Calculated properties

formula & functional & remark & activation energy from the adsorbed reactant [eV] & transition-state energy referenced to the vapor-phase reactant [eV] \\
\hline
the reaction C2H2* → 2 CH* on Cu(111) & RPBE//rev-vdW-DF2 & the saddle has no imaginary mode on a rigid slab & 2.12 & 1.37 \\